Simulation summary

SevenNet-l3i5 (machine-learned potential) run on TaNb₃As₂P₂ (C2, #5), neutral As monovacancy (VAs) (site 2 of 2), 32-atom cell, μ_i = μ_i(pure element) finished: energy of formation = 3.13 eV
GFN1-xTB (tight binding) run on Pt₄Ag₂Se₇S (P1, #1), pair arrangement: intermediate finished: DOS within ~0.4 eV of E_F = 0.492 states/eV per atom, pair interaction energy (negative = attractive) = 0.005 eV
r²SCAN run on Zr5Sb3Se (P63/mcm), Bi substituting for Sb, 1 in 12 finished: cell parameter a = 8.570 Å, unit cell dimension c = 6.127 Å, average of the 13 shortest interatomic distances from the doping site = 3.267 Å, relative change in volume per atom = 0.464 %
HSE run on yttrium tungsten nitride YWN₃ (C2/c, #15), (001) face, 8.7-Å-thick slab finished: E_vac − E_VBM = 6.17 eV